First-principles data

crystal  space group  theory  result
SrIr2Sb2  C2/m  r2SCAN meta-GGA  average net Bader charge per Sr atom 1.45 e; average net Bader charge per Ir atom -0.98 e; average net Bader charge per Sb atom 0.26 e
B₂Fe₅GeNb₂  P4/mbm  r2SCAN meta-GGA  average net Bader charge per Nb atom 1.25 e; average net Bader charge per Fe atom -0.12 e; average net Bader charge per Ge atom -0.31 e; average net Bader charge per B atom -0.78 e
Lu₂MnO₂Se₂  P-4m2  r2SCAN meta-GGA  average net Bader charge per Lu atom 2.13 e; average net Bader charge per Mn atom 1.08 e; average net Bader charge per O atom -1.40 e; average net Bader charge per Se atom -1.27 e
BiO₉Sb₃  P2₁/m  r2SCAN meta-GGA  average net Bader charge per Bi atom 2.08 e; average net Bader charge per Sb atom 3.12 e; average net Bader charge per O atom -1.27 e